We ran SevenNet-l3i5 (machine-learned potential) on tetragonal Cs5AuO2S (No. 123) and found that its formation energy is -0.99 eV/atom.
We ran MACE-MPA-0 (machine-learned potential) on Fe2CoPt2Ni (P4mm) and found that its formation energy is -0.10 eV/atom.
When rhombohedral Au3Sn2Pb (No. 155) is calculated with HSE06, the formation energy is -0.10 eV/atom.
We ran vdW-DF-cx on Sc6Ni2PdZn3 (Cmmm) (remark: doubtful: it includes the strain energy of another functional's geometry) and found that its formation energy is -0.51 eV/atom.